rVV10 run on Na2ZrCl6 (R-3), sheet, 2 layers finished: IP = 8.2 eV
evGW@r2SCAN run on Cd₄Zn₄S₇Te (Pm, No. 6) finished: computed largest spacing between adjacent energy levels near the Fermi level = 1.650 eV, computed occupied-unoccupied gap = 1.650 eV